InBP2 (No. 156), Ga-on-In substitution (Ga_{In}) (site 1 of 2), 1 out of 8 by WC => density of electronic states g(E) within roughly 0.4 eV on either side of the Fermi level 0.127 states/eV per atom
K2NaPb2Cl8 (P-1) by MS1 => density of electronic states g(E) within roughly 0.4 eV on either side of the Fermi level 0.272 states/eV per atom
Ni3Si (Pm-3m), Pb substituting for Si, 1 in 8 by SG4 => density of electronic states g(E) within roughly 0.4 eV on either side of the Fermi level 0.674 states/eV per atom
CsRbFeH4 (No. 119) by r²SCAN => density of electronic states g(E) within roughly 0.4 eV on either side of the Fermi level 0.515 states/eV per atom, electron spin polarization in an energy window around E_F -94.69 %, max. atomic spin moment m_s 2.116 μ_B, mixing energy relative to Cs2FeH4 and Rb2FeH4 in the I4/mmm structure 6.814 meV per atom
Fe2RhPd (No. 123), In-on-Pd substitution (In_{Pd}), 1 out of 8 by HSE => density of electronic states g(E) within roughly 0.4 eV on either side of the Fermi level 0.353 states/eV per atom, total spin magnetic moment of the cell 0.001 μ_B, max. atomic spin moment m_s 3.589 μ_B
YZr2Zn9 (C2/m) by GGA-PBEsol => density of electronic states g(E) within roughly 0.4 eV on either side of the Fermi level 0.673 states/eV per atom
Mg3Y3IrAgCu (No. 143) by vdW-DF3-opt2 => density of electronic states g(E) within roughly 0.4 eV on either side of the Fermi level 0.766 states/eV per atom
Ru7B3 (No. 186) by HSE => density of electronic states g(E) within roughly 0.4 eV on either side of the Fermi level 0.607 states/eV per atom
Sc3O (No. 167), La-on-Sc substitution (La_{Sc}), 1 out of 24 by TM => density of electronic states g(E) within roughly 0.4 eV on either side of the Fermi level 1.087 states/eV per atom
aluminum (Al) (No. 157), neutral Al vacancy (V_{Al}) (site 1 of 4), calculated in a cell of 54 atoms by LDA => density of electronic states g(E) within roughly 0.4 eV on either side of the Fermi level 0.443 states/eV per atom
Cr2TiTa2C5 (No. 160), Nb-on-Ti substitution (Nb_{Ti}), 1 out of 4 by MS-PBEl (remark: not the ground state) => density of electronic states g(E) within roughly 0.4 eV on either side of the Fermi level 0.315 states/eV per atom, electron spin polarization in an energy window around E_F 24.30 %, total spin magnetic moment of the cell 18.07 μ_B, max. atomic spin moment m_s 2.365 μ_B
Pd5SnGe (No. 123), Mg-on-Sn substitution (Mg_{Sn}), 1 out of 4 by optPBE-vdW => density of electronic states g(E) within roughly 0.4 eV on either side of the Fermi level 0.251 states/eV per atom
La2Nb2O5S2 (No. 139) by HSE => density of electronic states g(E) within roughly 0.4 eV on either side of the Fermi level 0.294 states/eV per atom
IrNiO4 (No. 109), N-on-O substitution (N_{O}) (next to 2 Ir and 1 Ni), 1 out of 16 by GGA-PBEsol => density of electronic states g(E) within roughly 0.4 eV on either side of the Fermi level 0.598 states/eV per atom, electron spin polarization in an energy window around E_F -0.71 %, total spin magnetic moment of the cell 1.417 μ_B, max. atomic spin moment m_s 0.369 μ_B
Ca2Ag5Zn5 (No. 47), Sr-on-Ca substitution (Sr_{Ca}) (next to 10 Ag and 8 Zn), 1 out of 4 by vdW-DF2 => density of electronic states g(E) within roughly 0.4 eV on either side of the Fermi level 0.433 states/eV per atom
Hf2Mn3Ga (R-3m), neutral Hf-on-Mn antisite, 24-atom cell by r²SCAN-L => density of electronic states g(E) within roughly 0.4 eV on either side of the Fermi level 0.888 states/eV per atom